HSE06 hybrid DFT predicts that an isolated sheet of Si<sub>2</sub>GeP<sub>3</sub> (remark: doubtful: it includes the strain energy of another functional's geometry) has a mixing enthalpy ΔH<sub>mix</sub> with respect to GeP and SiP in the same 2D structure of 7.986 meV/atom. PBEsol+D3 predicts that an isolated sheet of SiGe<sub>5</sub>P<sub>6</sub> has a mixing enthalpy ΔH<sub>mix</sub> with respect to GeP and SiP in the same 2D structure of 1.400 meV/atom. PBEsol+D3 gives an isolated sheet of Si<sub>5</sub>GeP<sub>6</sub> a mixing enthalpy ΔH<sub>mix</sub> with respect to GeP and SiP in the same 2D structure of 3.665 meV/atom.